{"formula": "CdHgSe2", "sg": "P3m1", "case": "+0.75% axial strain in the [1-100] direction", "xc": "Stillinger-Weber (force field)", "mean atomic volume [Å³ per atom]": 28.0}